DFT results

With HSE06+D3, we obtain for PdTe2Br6 (P-1) (remark: doubtful: it relaxed to a cell whose proportions differ from the given one's by over 8%) a calculated E_g (direct) of 2.651 eV, a polycrystalline shear modulus in the Voigt-Reuss-Hill approximation of 3.44 GPa, a modulus of elasticity (Hill average) of 8.81 GPa and a Poisson's ratio (Voigt–Reuss–Hill average) of 0.282.
Calculations on MgPd2Ag (P4/mmm) with MACE-MPA-0 (machine-learned potential) yield a stiffness matrix element C44 of 70.68 GPa, a Poisson's ratio (Voigt–Reuss–Hill average) of 0.329, a longitudinal wave velocity of the polycrystalline aggregate of 4.313 km s⁻¹, a transverse sound velocity v_t of the polycrystalline aggregate of 2.180 km s⁻¹ and a Debye temperature derived from elastic moduli of 286.7 K.